Computed values

| Formula | Symmetry | Case | Method | Remark | Result |
|---|---|---|---|---|---|
| beryllium mercury zinc sulfide (BeHgZn₂S₄) | R3m, no. 160 | - | r²SCAN | - | computed E_gap 1.40 eV |
| YAgPo₂ | Fd-3m, no. 227 | - | TASK | - | directionally averaged hole effective mass (harmonic mean) 0.349 m0 |
| PbSrPBr | R3m | - | MS0 | - | median optical excitation energy 4.541 eV |
| intermetallic Pt₂In₃ | P-3m1, no. 164 | -3% [11-20] uniaxial strain, lateral dimensions fixed | PBEsol | doubtful | strain energy 10.76 meV per atom |